Calculated properties

transition-state theory on HSE06-D3(BJ)//r2SCAN+rVV10 gives the reaction N-H* + MoOCl4 → N-MoCl4(OH)* on SiO2(101) (α-cristobalite, NH2 coverage 4.9 nm⁻²) (surface cell area 1.63 nm², p = 10 Pa) (remark: r2SCAN+rVV10 missed its lab check on sticking probabilities; other bonds change too; the saddle may be that of another motion; the slab has a lower form; the surface is metastable, as it has a lower form; with estimated vibrations) a lg(k/s⁻¹) for the reaction starting from the adsorbed state, 250 °C of -2.8.